crystal; space group; method; bulk resistivity at room temperature [μΩ cm]
NaMg2PdPt2; P4/mmm; r2SCAN; 4.3
tetragonal Y2AgCd; P4/mmm, No. 123; r2SCAN; 33.7
hexagonal SrZnSi; P6_3/mmc, No. 194; PBEsol; 57.0
Na3BaCaN; P3m1; r2SCAN; 10.0
NaNb3Au2; P4/mmm; PBEsol; 32.8
Heusler LiAg2In; Fm-3m, No. 225; r2SCAN; 7.6
tetragonal ZrAuIn2; P4/mmm, No. 123; r2SCAN; 21.2
L21 ScPd2Al; -; PBEsol; 21.0